Calculated properties

[MACE-MPA-0 (machine-learned potential)] cristobalite-type BPO₄ (I4̄), neutral V_B defect, 30-atom cell, from the pure elements: formation energy = 11.05 eV
[MACE-MPA-0+D3(BJ) (machine-learned potential)] Hf3S5Se (P3m1), neutral Se vacancy, 36-atom cell, from the pure elements: formation energy = 3.10 eV
[r²SCAN] SnAgSc (P31m), neutral Sc_Sn defect (next to 6 Ag and 3 Sc), 27-atom cell, from the pure elements: formation energy = 2.15 eV
[PBE+D3] GeSSe (P3m1), neutral Se_S defect (site 1 of 2), 24-atom cell, from the pure elements: formation energy = 0.18 eV
[r²SCAN] TaAsBr, neutral V_Ta defect in a sheet, 36-atom cell, from the pure elements (remark: doubtful: it includes the strain energy of another functional's geometry): formation energy = 1.08 eV
[rev-vdW-DF2] GaAl2PAs2 (P3m1), neutral Ga vacancy, 24-atom cell, from the pure elements (remark: doubtful: it includes the strain energy of another functional's geometry): formation energy = 3.31 eV
[GGA-PBEsol] Nb₃TaN₄ (Pmm2), neutral Nb_Ta defect, 32-atom cell, from the pure elements: formation energy = -0.17 eV
[GGA-PBE] Mo₃W₂C₅ (P6̄m2), neutral V_C defect (site 1 of 3), 40-atom cell, from the pure elements: formation energy = 2.46 eV
[GGA-PBEsol] phi-In₂Ag, neutral V_In defect, 24-atom cell, Ag-rich (remark: doubtful: it includes the strain energy of another functional's geometry): formation energy = 1.09 eV
[RPBE+D3] AlGa₃In₂P₆ (P3m1), neutral V_Ga defect (site 3 of 3), 36-atom cell, from the pure elements (remark: doubtful: it includes the strain energy of another functional's geometry): formation energy = 4.30 eV
[PET-OMat-S (machine-learned potential)] B20 CoGe (P2₁3), neutral Ge_Co defect, 32-atom cell, Co-rich: formation energy = 3.45 eV
[GGA-PBEsol] tetragonal PbTiO3 (P4mm), neutral Pb vacancy, under +2% of biaxial strain in the (001) plane, 40-atom cell, from the pure elements: formation energy = 4.52 eV
[GGA-PBEsol] YAlO3 (Imma), neutral Al-on-Y antisite, 40-atom cell, from the pure elements: formation energy = 3.63 eV
[GGA-PBEsol] Sn2Ge3Si3 (P1), neutral Si vacancy (site 1 of 3), 32-atom cell, from the pure elements (remark: doubtful: it includes the strain energy of another functional's geometry): formation energy = 1.32 eV
[r²SCAN] TiZr₃N₄ (Pm3̄m), neutral Ti_Zr defect, 32-atom cell, from the pure elements: formation energy = 0.26 eV
[MACE-MPA-0 (machine-learned potential)] In₂GeSiO₇ (Cm), neutral V_O defect (site 5 of 5), 33-atom cell, from the pure elements: formation energy = 3.72 eV
[LAK] ZnMgO₂ (R3m), neutral V_Zn defect, 28-atom cell, from the pure elements (remark: doubtful: it includes the strain energy of another functional's geometry): formation energy = 6.59 eV
[r2SCAN+rVV10] KBiS2 (R-3m), neutral S vacancy, 28-atom cell, from the pure elements (remark: doubtful: it includes the strain energy of another functional's geometry): formation energy = 2.65 eV
[PBE+D3(BJ)] NbMo3S8 (P-6m2), neutral S vacancy (site 4 of 4), 36-atom cell, from the pure elements: formation energy = 2.83 eV
[GGA-PBEsol] CdSnO3 (R32), neutral O vacancy (4-fold site), 30-atom cell, from the pure elements: formation energy = 3.41 eV
[r²SCAN] Sn₃HfS₈ (R3̄m), neutral V_Sn defect, 24-atom cell, from the pure elements: formation energy = 2.78 eV
[GGA-PBE] ScAlN2 (P3m1), neutral Sc interstitial, 36-atom cell, from the pure elements: formation energy = 4.20 eV
[RPBE] Zr₃Si₃N₈ (R3), neutral Fᵢ defect, 28-atom cell, from the pure elements (remark: doubtful: it includes the strain energy of another functional's geometry): formation energy = -1.16 eV
[GGA-PBEsol] MgZnSe2 (R3m), neutral Zn interstitial, 28-atom cell, from the pure elements: formation energy = 2.38 eV